Calculated properties

[r²SCAN] Mg2SnS3 (space group Immm), neutral Sn vacancy, 30-atom cell: mean outward relaxation of the nearest neighbours around the defect = 0.037 Å, maximum atomic displacement in the host lattice = 0.188 Å
[GGA-PBE] BaMg2Tl (space group Fm-3m), substitutional Sn impurity at the Tl site (SnTl), sublattice concentration 1/8: electronic DOS in a window of about ±0.4 eV centered on the Fermi energy = 0.421 states/eV per atom